DFT results

Q: What does r2SCAN give for Nb2Be3B (No. 187)?
A: The density is 5.76 g/cm³, the energy above competing phases is 52 meV/atom, the cohesive energy is 5.50 eV/atom and the states at Fermi level is 0.31 per eV per atom.

Task: estimate the r²SCAN+rVV10 result for TlFeS2 (No. 131).
Answer: density 6.08 g/cm³, energy above competing phases 38 meV/atom and cohesive energy 3.88 eV/atom
In experiments on TlFeS2 (raguinite), the density is 6.29 g/cm³ (calculated from measured cell).